Computed values

Calculations on the (11-1) surface plane of wolframite InTaO4 (O termination above O and O, from the bulk band edges) with HSE06 yield an ionization potential of 8.51 eV. Calculations on the (121) surface plane of orthorhombic-I ZrO2 (O termination above 4 O, from the bulk band edges) with HSE06 yield an ionization potential of 8.13 eV. Calculations on the (001) surface plane of La1 O12 Y7 [C2/c] (Y4O6 termination above O, from the bulk band edges) with r²SCAN yield an ionization potential of 5.12 eV. Calculations on the (001) surface plane of F7 Sn1 Y1 [P21/c] (F termination above F, F (out of SnF), Sn (out of SnF) and 2 F, from the bulk band edges) with r²SCAN yield an ionization potential of 11.28 eV. Calculations on the (01-12) surface of Ba3MgPtO6 [R-3c] (ending in O over BaMg, from the bulk band edges) with r²SCAN yield an ionization potential of 3.80 eV. With HSE06, we obtain for the (001) surface plane of Ag1 Dy1 Se2 [P212121] (Se termination above DyAg, Se and Se, from the bulk band edges) (remark: 4f levels left out) an ionization potential of 6.29 eV. With r²SCAN, we obtain for the (110) surface of Sr2ZnSi2O7 [P-421m] (ending in Sr over 2 O, from the bulk band edges) an ionization potential of 5.20 eV. With r²SCAN, we obtain for the (110) surface plane of Be2 Cu1 Ga1 S4 [I-42m] (CuGaS2 termination above Be2S2, from the bulk band edges) an ionization potential of 5.54 eV.